We ran DFT-HSE06 on Cu4Ge2TeSSe4 (Cm) ((010)-plane biaxial strain: -2%) and found that its volume is 21.6 Å³ per atom. When CO2 (P42/mnm) (P41212 starting geometry) is calculated with rVV10, the energy relative to the R-3c structure is -1.75 meV/atom. When ZrNiSi2 (Cmcm) is calculated with r2SCAN+rVV10, the formation energy is -0.79 eV per atom. When InGaAlSb3 (Cm) (-1.5% [001] uniaxial strain) is calculated with evGW0@r2SCAN (remark: doubtful: the k-mesh, or the interpolation on it, may be too coarse), the calculated band gap is 1.18 eV. When SiSe2 (Ibam) (at 4 GPa) is calculated with r2SCAN+D3(BJ), the median energy of the optical transitions is 6.292 eV. We ran DFT-r2SCAN on KYO2 (P63/mmc) and found that its calculated smallest direct gap is 4.856 eV. When SrPdH6 (R-3m) is calculated with rMS-RPBEl, the onset of strong absorption (10 per μm) is 3.238 eV, the reflectance at 589 nm is 16.74 %, the refractive index at 589 nm is 2.385, the extinction coefficient at 589 nm is 0.000, the refractive index at 193 nm is 1.555 and the extinction coefficient at 193 nm is 0.881. We ran WC on PtAs (P63/mmc) and found that its calculated band gap is 0.00 eV. We ran DFT-r2SCAN on FrKNaBi (P-3m1) (remark: doubtful: the gap is so narrow that the bands may be inverted) and found that its hole mass (harmonic mean over directions) is 0.716 m_e. When Ga3Al5N8 (Pm) (58% unlike-species pairs, Pm ordering) is calculated with DFT-PBEsol, the formation energy is -1.18 eV per atom. When Sr2PdLi (P4/mmm) is calculated with PET-MAD-S 1.6 (machine-learned potential), the volume is 30.3 Å³ per atom. We ran DFT-r2SCAN on ZrZn2Ga (P63/mmc) and found that its density is 7.212 g/cm³, its mean distance to the nearest neighbour is 2.616 Å, its lattice constant a is 4.214 Å, its lattice constant c is 8.736 Å and its mean distance from the Zn site to its 11 nearest neighbours is 2.772 Å. When MgPbP2 (I-42d) (+0.8% [001] uniaxial strain) is calculated with DFT-HSE06, the mean transverse strain is -0.292 %. When BaAgNaSe2 (Cmme) is calculated with HSE12+SOC (remark: without LO-TO splitting), the highest zone-center phonon frequency is 323 cm⁻¹. When Li2ZnTi3O8 (P213) ((001)-plane biaxial strain: -1.6%) is calculated with DFT-HSE06, the calculated smallest direct gap is 4.925 eV. We ran mBEEF on Ba3LaZn4 (P4/mmm) and found that its density of states within about 0.2 eV of the Fermi level is 0.772 states/eV per atom.